Calculated properties

Q: What does RPBE at r²SCAN's lattice give for the C–H complex (C_Si–H_i) in β-trisilicon tetranitride (P63/m, No. 176) (charge -3, C1 symmetry, local vibrational mode: the highest of 3 found about its light atoms, mainly a stretch of C-H) (remark: further local modes may be missing)?
A: The harmonic wavenumber is 3190 cm-1.

Task: estimate the r²SCAN+rVV10 result for the band of the symmetric Al-O stretch of O bonded to two Al and Hf (mixed with the Hf-O stretch of O bonded to two Al and Hf; skeletal bend at Al bonded to six O; one mode per cell) at the reacting site after the step O-H* + Hf(OMe)4 → O-Hf(OMe)3* + MeOH on hydroxylated α-Al2O3(0001) with a bridging OH density of 15.3 nm⁻² (cell area 1.4 nm²) (remark: such values missed their lab check in r2SCAN+rVV10; the product may have lower forms; less sure, as it couples to atoms that were held).
Answer: harmonic wavenumber 769 cm-1

Q: What does PBEsol give for the band of the rock of NH2 bonded to Si (mixed with the motion of the slab's own bonds; 3 modes per cell) at the reacting site before the step N-H* + Hf(NEtMe)4 → N-Hf(NEtMe)3* + HNEtMe on α-cristobalite SiO2(101) at a coverage of 4.9 NH2 nm⁻² (cell area 1.6 nm²) (remark: such values missed their lab check in r2SCAN+rVV10; one of several forms of this termination)?
A: The harmonic wavenumber (intensity-weighted mean) is 916 cm-1.

Task: estimate the PBEsol result for the band of the symmetric C-H stretch of CH3 bonded to Si (one mode per cell) at the reacting site after the step SiH3CH3(g) → SiH2CH3* + H* (at two bonded surface atoms (bare Ge and bare Ge)) on otherwise H-covered Ge(110) (1.4 nm² cell) (remark: the product may have lower forms).
Answer: harmonic wavenumber 2954 cm-1

Task: estimate the PBEsol result for the band of the rock of SiH2 bonded to C and Si (mixed with the motion of the slab's own bonds; one mode per cell) at the reacting site after the step SiH3CH3(g) → SiH2CH3* + H* (at an adatom and the nearest rest atom (bare Si and bare Si)) on clean Si(111)-2×2 with adatoms (cell area 1.5 nm²) (remark: the product may have lower forms).
Answer: harmonic wavenumber 421 cm-1

Task: estimate the RPBE at r²SCAN's lattice result for the B–H complex (B_Al–H_i) in aluminium nitride (AlN) (charge +1, Cs symmetry, local vibrational mode: the 2nd highest of 3).
Answer: harmonic wavenumber 977 cm-1

Q: What does r²SCAN+rVV10 give for a loss peak (mostly the Si-H stretch of SiH bonded to three C; the higher in wavenumber of 2 such) in the infrared difference spectrum (after less before, reacting groups only, field normal to the surface, 20 cm-1 line width) of the step SiH4(g) → SiH3* + H* (at two bonded surface atoms (bare Si and bare C)) on otherwise H-covered 4H-SiC(11-20) (1.1 nm² cell) (remark: the product may have lower forms)?
A: The harmonic wavenumber is 2205 cm-1.

Task: estimate the RPBE at r²SCAN's lattice result for interstitial H (H_i) in aluminium arsenide (AlAs) (charge -1, C2v symmetry, local vibrational mode: the 2nd highest of 4) (remark: the cell may be too small).
Answer: harmonic wavenumber (64-site cell, one k-point) 948 cm-1

Task: estimate the HSE06 at r²SCAN's lattice result for a vacancy of Hf next to interstitial H in monoclinic HfO2 (P21/c) (charge -1, at a 3-fold site of O, C1 symmetry, local vibrational mode: the highest of 3, mainly a stretch of O-H) (remark: the structure may be metastable in r2SCAN; the structure changed as it relaxed).
Answer: harmonic wavenumber 3702 cm-1

Task: estimate the r²SCAN+rVV10 result for a gain peak (mostly the O-H stretch of OH bonded to two Zr; the lower in wavenumber of 2 such) in the infrared difference spectrum (after less before, reacting groups only, field normal to the surface, 20 cm-1 line width) of the step O-H* + HfCl4 → O-HfCl3* + HCl on hydroxylated monoclinic ZrO2(-111) (bridging OH density 4.5 nm⁻²) (cell area 1.3 nm²) (remark: such values missed their lab check in r2SCAN+rVV10; the product may have lower forms).
Answer: harmonic wavenumber 3711 cm-1